Q: What does r²SCAN give for the (10-10) surface of Mg2HfPt3 in P-3m1 (11.8 Å film)?
A: The electronic density of states near the Fermi level (within about 0.2 eV) is 0.464 states/eV per atom.